DFT results

r²SCAN gives LiBaSr2Sc2GaAs2O5 in I-4m2 a minimum directional electron effective mass of 0.30 m₀, an electron effective mass in the heaviest direction of 2.86 m₀, an energy of the next band above the CBM at the same k-point, relative to the CBM of 0.14 eV, a minimum energy separation to the next conduction band for states near the CBM of 0.03 eV, an energy separation between the CBM and the opposite-spin conduction band edge of 0.00 eV and a m_h* along the lightest direction of 0.43 m₀.